| formula | space group | system | functional | remark | result |
|---|---|---|---|---|---|
| aluminium oxide | R3̄c, No. 167 | corundum structure, (011̄2)[01̄11] shear, all other stress components relaxed | DFT-r2SCAN | - | ε⊥ (normal to the slip plane) at shear strain γ = 18.4% 4.9 %; ε⊥ (normal to the slip plane) at shear strain γ = 18.8% 5.7 %; ε⊥ (normal to the slip plane) at shear strain γ = 19.2% 12.3 %; ε⊥ (normal to the slip plane) at shear strain γ = 21% 15.8 % |
| a-Si₃N₄ with 4.3 NH₂/nm² and 4.3 NH/nm² | - | reaction N-H* + HfCp(NMe2)3 → N-Hf(C5H5)(NMe2)2* + HNMe2 (HfCp(NMe2)3 = (cyclopentadienyl)tris(dimethylamido)hafnium) at a full inhibitor layer of hexafluoroacetylacetone (enol) (bound by Hhfac + NH2* → C5HO2F6* + NH3; 1.7 per nm²), 1.16 nm² of surface per supercell | r²SCAN+rVV10 | not checked against measurements; an unconfirmed saddle; its edge-sharing tetrahedra may be unusually reactive; one patch of a glass that a learned potential made; the slab has a lower form | TS energy relative to separated reactants 1.13 eV; surface reaction barrier starting from the adsorbed state 1.85 eV; inhibitor-induced shift in transition-state energy (inhibited minus uninhibited surface, each at its best site) 1.61 eV |
| bare Cu(111) surface | - | reaction TaCl5 → TaCl4* + Cl* at a full inhibitor layer of aniline (bound by aniline → C6H6N* + ½ H2; 5.4 per nm²), less one molecule per cell,, 1.48 nm² of surface per supercell | optB88-vdW//r²SCAN+rVV10 | not checked against measurements; from a constrained structure, not a true saddle; the top may be a constrained point on the way into the layer | TS energy relative to separated reactants 1.74 eV; surface reaction barrier starting from the adsorbed state 2.37 eV; inhibitor-induced shift in transition-state energy (inhibited minus uninhibited surface, each at its best site) 2.51 eV |
| otherwise clean Si(001)-2×1 with in-plane strain ε∥ = −1.5% | - | reaction SiH2* → SiH* + H* (decomposition of an adsorbed fragment; the group's H moves to a surface Si atom that is two bonds from its site) bridging the two atoms of one dimer (Si and Si), slab model with a 2.29 nm² lateral cell | HSE06-D3(BJ)//r²SCAN+rVV10 | r2SCAN+rVV10 missed its lab check on barriers; the path was followed in a higher electronic state | energy barrier 1.19 eV; reverse reaction barrier 1.03 eV |
| TiAl | P4/mmm | free-standing 0.45 nm diameter [001] nanowire, indices of the four-atom cell, 4 atoms per repeat, as Al2Ti2 | RPBE on rescaled r²SCAN geometries | - | highest atom-resolved magnetic moment 0.95 μB; minimum atomic magnetic moment m_min (negative when opposite to the largest moment) -0.02 μB; net total of the atom-resolved magnetic moments (4-atom cell) 1.86 μB |
| InGaZnO₄ with an amorphous structure | - | O atom (neighbours Ga at 1.83 Å (which has 4 O), In at 2.18 Å (6 O), In at 2.21 Å (6 O); 3.71 Å from the defect) at an O vacancy holding one H (charge -1; as H on metal; the missing O was bonded to 1 In and 2 Ga; nearest metals Ga at 1.5 Å, Zn at 1.6 Å, Zn at 2.3 Å, Ga at 2.5 Å and Ga at 3.0 Å) | HSE06 ΔSCF on r²SCAN geometries | not checked against measurements; a learned potential made the glass; metals trap two of the electrons, and in HSE06 such forms are almost never as stable as charge +1; without the cell's charged background, about 0.2 eV higher per unit of positive charge | O 1s BE shift vs. mean O BE of the defect-free film -0.09 eV |
| V,N-codoped polar orthorhombic Hf₀.₅Zr₀.₅O₂ (Pca2₁) with V on 6.25% of cation sites and N on 3.12% of anion sites | - | stress-free, Hf₁₅Zr₁₅V₂O₆₂N₂ SQS supercell, one configuration | r²SCAN+rVV10 | not checked against measurements | mean optical dielectric constant 5.09 |
| Rh(111) with an adatom | - | added Rh atom (originally bonded to 3 Rh) carrying 2 Cl and 2 PMe3, periodic surface cell, 1.55 nm² in area | r²SCAN+rVV10 | a state may be metastable; its electronic state is in doubt; r2SCAN+rVV10's magnetism here may be an artefact | Rh Bader charge 0.26 e; total Bader charge of the ligands -0.29 e; displacement of the Rh atom away from the surface 0.47 Å; shortest Rh-surface bond distance, d_min 2.71 Å; number of bonds anchoring the rhodium atom to the surface that remain 2 |
| amorphous In-Ga-Zn-O (In:Ga:Zn = 3:1:1) | - | O atom (bonded to 3 In at 2.08 to 2.17 Å), quenched structure 3, no defects | r²SCAN with semicore states | such values missed their lab check; a learned potential made the glass | C_Q(¹⁷O) -4.08 MHz |
| Mg in place of Al paired with Hf in place of Al at the 180° domain wall on (11-20) in wurtzite AlN | - | the armchair inversion boundary, charge 0, defect at (0.333, 0.667, 0) and (-0.667, -0.333, 0) of the non-polar parent's cell, one defect per 107 Å² of wall | r²SCAN on r²SCAN+rVV10 geometries | not checked against measurements | domain-wall binding energy of the defect (positive = bound) -0.009 eV; abs(ΔE) between the two domains 0.000 eV |
| CH₃NCH₂* dissociation to CH₃NCH* + H* on the CoAl(110) surface exposing both Al and Co | - | - | r²SCAN+rVV10//rev-vdW-DF2 | the same calculation in rev-vdW-DF2 missed its lab check; the slab's lower magnetic state isn't used | forward barrier Ea,fwd, referenced to the adsorbed reactant 0.05 eV; apparent activation energy relative to the gas-phase reactant -2.31 eV |
| gas-phase reaction CoCp2 + Si(NH2)4 → Co(NHSi(NH2)3)Cp + CpH | - | second reactant: a molecular model of an amino group; surface modeled: silicon nitride | ωB97X-D3(BJ) | the new group bends back onto the metal, which a surface may not allow; a ground state's spin is unsure | newly formed Co–N bond distance in product 1 1.91 Å; Mayer bond order between the newly bonded Co and N atoms in the first product 0.73; partial atomic charge (Hirshfeld) on Co in product 1 0.31 e |
| monoclinic (P21/c) ZrO2 with S on 6.25% of the anion sites | - | no applied stress or strain, modeled with a Zr₃₂O₆₀S₄ cell | r²SCAN+rVV10 | not checked against measurements | smallest of the three pseudocubic lattice parameters 5.184 Å; second-longest pseudocubic lattice parameter 5.229 Å; longest pseudocubic axis 5.319 Å |
| free-standing (011) slab of monoclinic (P21/c) ZrO₂ with 8 cation layers | - | adsorbate density 2 H₂O/38 Å² on each face | r²SCAN+rVV10 | this method missed its lab check | specific surface energy (mean of both faces, relative to the crystal and free H2O at 0 K) 0.26 J/m2; [E(slab + n H₂O) − E(bare slab) − n E(H₂O)]/n -1.821 eV |
| amorphous In-Ga-Zn oxide (In:Ga:Zn = 4:2:3) | - | Zn atom (bonded to 4 O; 3.20 Å from the defect) at an O vacancy (charge 0; the missing O was bonded to 1 In and 2 Ga; nearest metals Ga at 1.5 Å, In at 1.7 Å, Ga at 2.9 Å, In at 3.0 Å and Zn at 3.2 Å) | HSE06 on r²SCAN geometries | such values missed their lab check; a learned potential made the glass | ⁶⁷Zn C_Q 20.6 MHz |
| the gas-phase dissociative electron attachment e⁻ + Me2NNH2 → CH3NNH2 + CH3⁻ | - | parent molecule: 1,1-dimethylhydrazine | PBE0-D3(BJ)//ωB97X-D3(BJ) | not checked against measurements | thermochemical onset at 0 K 2.62 eV |
| the reaction SiF* + H* → HF* + Si* on Si-terminated tetragonal MoSi2(112) | - | - | rev-vdW-DF2 | not checked against measurements; the surface itself rearranges | reaction energy with each species adsorbed separately 1.35 eV |
| parallel-stacked bilayer WSe₂ in AbA AbA registry | - | compressed along the stacking direction at 4 GPa, stacking written bottom first, anions in caps | DFT (LDA) | not checked against measurements | relative enthalpy ΔH with respect to AbA BcB stacking 218.64 meV per unit cell; vdW gap d_vdW (atomic plane to atomic plane) 3.390 Å |
| monoclinic HfO2 | P21/c | C on O's site, on the O site with 3 Hf neighbours at a mean 2.08 Å, net spin 1 μB at charge +3 and 0 μB at charge +2 | HISS | it has rearranged away from the named sites; one charge is never the lowest (negative U); the spin is unsure; such values missed their lab check | Eem for electron capture at q = +3 (vertical, if radiative) 1.78 eV; vertical photoionisation energy for electron release from charge state +2 4.25 eV |
| adsorbed NH₂ on the (111) surface of nickel | - | slab area 0.85 × 10⁻¹⁴ cm² per cell | rev-vdW-DF2 | not checked against measurements; at best metastable in rev-vdW-DF2 | integral formation energy per adsorbate at 14.2 nm⁻², NH₃(g)/H₂(g) references 0.32 eV |
| oxygen vacancy (V_O) close to the interface between amorphous Al₂O₃ and amorphous InGa₃Zn₂O₈ | - | z = 1.2 Å into a-Al₂O₃ (z = 0 at interface 2), bonding neighbors: 3 Al, EF = 0 at the a-InGa₃Zn₂O₈ VBM, O₂ molecules as chemical potential reference | HISS | one site in one model; not checked against measurements | formation energy (q = 0) 6.84 eV |
| amorphous In-Ga-Zn oxide (In:Ga:Zn = 5:1:6) | - | Zn atom (bonded to 4 O; 3.14 Å from the defect) at an O vacancy holding two H (charge 0; as two H on metals; the missing O was bonded to 2 In and 1 Ga; nearest metals Ga at 1.8 Å, In at 2.1 Å, Zn at 3.0 Å, In at 3.2 Å and Zn at 3.4 Å) | HSE06 on r²SCAN geometries | such values missed their lab check; a learned potential made the glass; includes a lasting rearrangement of the glass | ⁶⁷Zn C_Q 18.9 MHz |
| amorphous In-Ga-Zn-O (In:Ga:Zn = 1:1:4) | - | interstitial H (charge -1) | DFT-r2SCAN | not checked against measurements; a learned potential made the glass; without the cell's charged background, about 0.2 eV higher per unit of positive charge; with the core hole its sign may differ; some sites include a lasting rearrangement of the glass; most sites probably have a lower form | O 1s core-level shift ΔEB in the initial-state approximation, averaged over all O within 4 Å of the defect and referenced to those atoms without the defect (mean value for 16 sites) -0.08 eV; defect-induced change in the average initial-state 1s binding energy of the same oxygen atoms within 4 Å of the defect (minimum across 16 sites) -0.20 eV; initial-state ΔEB(O 1s) (mean for the defect's O neighbors within 4 Å, referenced to the same atoms in the defect-free cell, highest of 16 sites) 0.10 eV |
| N-precovered Mo(110) (4.6 N per nm²) with adsorbed PF₃ | - | slab area 1.75 × 10⁻¹⁴ cm² per cell | optB88-vdW//rev-vdW-DF2 | the same calculation in rev-vdW-DF2 missed its lab check on clean surfaces; the search may have missed a lower arrangement of the layer; the clean surface's cell may differ in width | E_ads − E_ads(clean surface), positive if weaker -0.06 eV |